PBE+U run on Ba3RuMn2O9 in Cm finished: largest local magnetic moment (spin contribution) = 3.730 μB
r2SCAN meta-GGA run on LaO in Fm-3m, lattice parameters set to CeO values finished: computed band gap Eg = 0.00 eV [experiment: unstrained LaO (NaCl type, Fm-3m): band gap 0 eV (metallic, no gap)]
PET-MAD-S 1.6 (machine-learned potential) run on In3Al3AsSb5 in P3m1 finished: formation energy per atom = -0.25 eV atom⁻¹
PET-OMat-S (machine-learned potential) run on HfZrO4 in P2_1/m, +1% [100] uniaxial strain finished: energy relative to the unstrained structure = 0.874 meV atom⁻¹, σ_uniaxial (tensile > 0) = 2.440 GPa
vdW-DF-cx run on HfZrN2 in C2/m finished: density of states N(E) averaged over approximately EF ± 0.2 eV = 0.257 states/eV per atom
DFT (PBEsol) run on Mg4CdO5 in Immm, external pressure of 2 GPa finished: harmonic average of the effective mass of holes over crystal directions = 1.748 m_e
DFT (PBEsol) run on PdIn in Pm-3m, -1% uniaxial strain along [001] finished: density of states N(E) averaged over approximately EF ± 0.2 eV = 0.352 states/eV per atom, ⟨vF⟩ = 10.34 10⁵ m/s, energy relative to the unstrained structure = 0.294 meV atom⁻¹, σ_uniaxial (tensile > 0) = -0.475 GPa
DFT (PBEsol) run on SrPbHfTiO6 in Pmmm, lattice parameters set to BaSrHfTiO6 values finished: computed band gap Eg = 2.24 eV
DFT-LDA run on NiO in Fm-3m, under biaxial strain of -0.75% in the (001) plane (remark: not the ground state) finished: density of states N(E) averaged over approximately EF ± 0.2 eV = 0.943 states/eV per atom, ⟨vF⟩ = 4.141 10⁵ m/s, largest local magnetic moment (spin contribution) = 0.001 μB [experiment: unstrained NiO (Fm-3m): ordered moment 1.77 μB (for Ni)]
DFT (PBEsol) run on Ba2Mn2Sb2O in P6_3/mmc (remark: not the ground state) finished: formation energy per atom = -0.94 eV atom⁻¹
PBE+D4 run on MgH4ZnO4 in P2/m, under biaxial strain of -1.2% in the (100) plane finished: V/N = 8.1 Å^3/atom
PET-OMAD-S (machine-learned potential) run on GeSi2O6 in C222, -1.5% [001] uniaxial strain finished: V/N = 14.6 Å^3/atom
PET-OMat-S (machine-learned potential) run on HfSnS3O in Cm, +3.6% [010] uniaxial strain finished: V/N = 21.8 Å^3/atom
r2SCAN meta-GGA run on cubic perovskite CsCdBr3 in Pm-3m, lattice parameters set to CsGeBr3 values finished: electron band mass = 0.19 m_e
r²SCAN0 run on GeSi7 in P-43m finished: computed minimum direct band gap = 1.732 eV
r2SCAN meta-GGA run on Ti2CuAl in P4/mmm finished: density of states N(E) averaged over approximately EF ± 0.2 eV = 0.934 states/eV per atom